{"formula": "Q³ α-cristobalite SiO2(101) surface (4.9 SiOH nm⁻²)", "case": "band of the O-H stretch of OH bonded to Hf and Si (one mode per cell) at the reacting site before the step Hf-O-H* + Hf(NMe2)4 → Hf-O-Hf(NMe2)3* + HNMe2 (earlier: HfCl4 binds at O-H and loses Cl as HCl, then H2O replaces the grafted group's Cl with OH, releasing HCl (three times)), 1.6 nm² per periodic cell", "xc": "rev-vdW-DF2", "remark": "such values missed their lab check in r2SCAN+rVV10", "harmonic wavenumber [cm-1]": 3574}